DFT results

At the r2SCAN with HSE06 band edges level, Al on the Mg site (AlMg) in Mg2ZnO3 (Cmc21) (in the growth that favours it most) shows a formation energy (E_F = E_g/2) of -0.97 eV.
At the r²SCAN level, the (100) face of CoSi2 (cobalt disilicide) (Cmce) (outermost layer a half layer of Si, subsurface Co) shows a mean in-plane tensile surface stress of 2.2 N/m.
According to r2SCAN with HSE06 band edges, Cl on the O site (ClO) in Cu2O3 (dicopper trioxide) (Fdd2) (site 8a at 0 0 0.08, in equilibrium with the phases into which the crystal would decompose) (remark: further charges may be stable) has an energy of formation for net charge +1 with the electron chemical potential at the VBM of 1.13 eV.
According to r²SCAN, ErCuSn (20-21) (P63/mmc) (outermost layer Er, subsurface Sn and, on the other side, outermost layer Sn, subsurface Cu) has a γ_avg of 1.43 J/m^2 and a tensile surface stress averaged over both faces and all in-plane directions of 0.9 N/m.